Simulation summary

Crystal  Symmetry  Functional  Remark  Static dielectric constant ε0
orthorhombic ordered Sc0.6In0.4N  Immm, no. 71  GGA-PBEsol  doubtful  46.6